In1 Na2 S3 Sc1 Se1 [Pm] by PBE0 -> calculated Eg (direct) 2.985 eV
SrRhO6I [P312] by HSE06 -> calculated Eg (direct) 3.934 eV
rutile tin(IV) oxide, +1.2% equibiaxial strain in (110) by HSE06 -> calculated Eg (direct) 2.538 eV [experiment: unstrained SnO2 (rutile, P42/mnm): band gap = 3.5 eV]
Be2 S1 Se4 Zn3 [R3m] by HSE06 -> calculated Eg (direct) 3.013 eV
Mg2SeTe [R3m], -3.6% biaxial strain in the (0001) plane by HSE12 -> calculated Eg (direct) 2.703 eV, strain-induced change in total energy 19.96 meV atom⁻¹, mean biaxial stress (tension positive) -3.075 GPa
ordered In0.5Ga0.5S0.5Se0.5 [P3m1], -1.5% equibiaxial strain in (0001) by CAM-B3LYP -> calculated Eg (direct) 4.255 eV
CdHg2Zn2Se5 [R3m], +3.6% biaxial strain in the (0001) plane by HISS+SOC -> calculated Eg (direct) 0.995 eV, strain-induced change in total energy 21.02 meV atom⁻¹, mean biaxial stress (tension positive) 3.476 GPa
Ba2 Pb1 S1 Se3 Sn1 [Pm], constrained to the Ba2CaSnSe3S lattice by PBEsol -> calculated Eg (direct) 1.109 eV
dinitrogen oxide (N2O) [Pnma], pressurized to 2 GPa by HSE06+D3 -> calculated Eg (direct) 7.564 eV
ScZrTaO6 [P42nm] by r²SCAN -> calculated Eg (direct) 3.931 eV
SiSn [Cm] by HSEsol (remark: doubtful) -> calculated Eg (direct) 0.519 eV
Fr2CuAgTiS4 [C222], +2% uniaxial strain along [010] by HSE06 -> calculated Eg (direct) 3.107 eV